monoclinic NbS2Cl2 in C2/m by r²SCAN => density 3.28 g/cm³, energy above competing phases -43 meV/atom, cohesive energy 4.23 eV/atom [experimental value: density = 3.45 g/cm³ (monoclinic, X-ray density)]
tetragonal MgCuSn in P4/nmm, wavelength: 633, thickness: 10 by GGA-PBEsol => chroma C* 18, share of sunlight that a flat surface absorbs 37 %, share of daylight that a film 10 nm thick passes 21 %, width of the hyperbolic range of photon energy 0.00 eV
rhombohedral Li2Si in R-3m by r²SCAN => plasma energy in r2SCAN 4.15 eV, resistivity at 300 K of a square wire 8 nm wide in r2SCAN 30.5 μΩ cm, phonon-limited resistivity at 77 K by Ziman's formula in r2SCAN 2.05 μΩ cm, rise of the phonon-limited resistivity with temperature at 300 K in r2SCAN 0.39 % per K, Drude lifetime of the electrons at 300 K in r2SCAN 15.9 fs, ratio of the highest to the lowest resistivity by direction in r2SCAN 3.67
orthorhombic K2TlTe6 in Imm2 by r2SCAN+rVV10 => net magnetic moment 0.00 μB per atom
cubic Rb2NiF6 (rubidium hexafluoronickelate(IV)) in Fm-3m by r2SCAN+rVV10 => density 4.00 g/cm³, energy above competing phases -113 meV/atom, cohesive energy 3.85 eV/atom
orthorhombic RbCuO in Pnma by a calculation of effective masses (r2SCAN on HSE06's structure, without spin-orbit coupling) => hole mass in the lightest direction 0.34 mₑ, hole mass in the heaviest direction 43.19 mₑ, holes' distance to the next band at their edge 0.05 eV, electrons' least distance to the next band, among the states near their edge 0.07 eV, holes' least distance to the next band, among the states near their edge 0.00 eV
rhombohedral CuTaO3 in R-3c by r²SCAN => density 8.83 g/cm³, energy above competing phases 82 meV/atom, cohesive energy 6.31 eV/atom
rhombohedral Li3BiSeBr4 in R3m by r2SCAN+D4 => volume 27.0 Å³ per atom
Cu3Au-type PaIr3 by PBEsol, Reuss's bound at 300 K => Reuss bulk modulus at 300 K by PBEsol 278 GPa
elpasolite Cs2NaLuF6 by r²SCAN => net magnetic moment 0.00 μB per atom
YPo in Fm-3m by r²SCAN => density 7.78 g/cm³, energy above competing phases 79 meV/atom, cohesive energy 4.27 eV/atom, states at Fermi level 0.69 per eV per atom
monoclinic Li2AlCl5 in P21 by r2SCAN+rVV10 => formation energy -1.96 eV per atom
hexagonal Li3Pt4Al in P-6m2 by r²SCAN => net magnetic moment 0.00 μB per atom
rhombohedral Na2LiAlF6 in R3 by r2SCAN+rVV10 => density 2.93 g/cm³, energy above competing phases 33 meV/atom, cohesive energy 4.73 eV/atom
tetragonal Cs5Ag2Cl4 in I4/mmm by vdW-DF3-opt2 => volume 33.0 Å³ per atom
Na2O in Fm-3m by r²SCAN => net magnetic moment 0.00 μB per atom
Ta7Bi in Pm-3 by r²SCAN => formation energy 0.05 eV per atom
hexagonal CaBeSi in P-6m2 by r²SCAN => resistivity at 300 K 34.3 μΩ cm
cubic LaCuO3 in Pm-3m by r2SCAN+rVV10 => largest atomic moment 0.67 μB, magnetisation 0.00 T, lead of parallel spins over the best other order -52 meV per magnetic atom
O1-nickel dioxide by r2SCAN+U => formation energy -0.69 eV per atom
monoclinic IrGaGe in Cm by PBEsol with the coupling to phonons => Sommerfeld coefficient γ 4.20 mJ/(mol K²)
hexagonal SrAgBi in P63/mmc by HSE06 with spin-orbit coupling => distance between the Fermi level and the nearest Weyl or Dirac point by HSE06 0.10 eV, separation of the Weyl points nearest the Fermi level by HSE06 0.00 Å⁻¹, least gap on a sphere around the nearest Weyl or Dirac point by HSE06 0.196 eV, log10 of the conduction electrons per cm³ at 300 K by HSE06 18.6
trigonal AsTeI in P-3m1 by r2SCAN+rVV10 => density 5.68 g/cm³, energy above competing phases 9 meV/atom, cohesive energy 2.45 eV/atom
trigonal ZrTa2Tc2Os in P-3m1 by r²SCAN => formation energy -0.56 eV per atom
trigonal Zn3Ge2Te5 in P3m1 by r²SCAN => electronic permittivity 14.39
double perovskite Sr2SmTaO6 by r²SCAN (remark: 4f moments left out) => net magnetic moment 0.00 μB per atom
olivine-type NaYGeO4 by r²SCAN => density 4.27 g/cm³, energy above competing phases -39 meV/atom, cohesive energy 5.61 eV/atom [experimental value: NaYGeO4 (γ-Ca2SiO4 type, Pna21): density = 4.15 g/cm³ (single crystal, X-ray density, X-ray diffraction)]
tetragonal Na2Li3Hg2Bi5 in I4mm by r²SCAN => density 8.11 g/cm³, energy above competing phases 33 meV/atom, cohesive energy 1.92 eV/atom, states at Fermi level 0.30 per eV per atom
BaNbS3 in P63/mmc by r2SCAN+rVV10 => least plasma energy over polarisations 1.31 eV, share of sunlight that a flat surface absorbs 69 %, plasmonic quality −ε1/ε2 at 633 nm 0.00, reflectance at 633 nm 33 %
trigonal Y2CF2 in P-3m1 by HSE => theoretical band gap 1.94 eV
trigonal Na2PbF6 (sodium hexafluoroplumbate) in P-31m by r²SCAN => theoretical band gap 4.17 eV
monoclinic ZrSe3 (zirconium triselenide) in P21/m by r2SCAN, of the electrons alone => birefringence 0.826, refractive index 3.051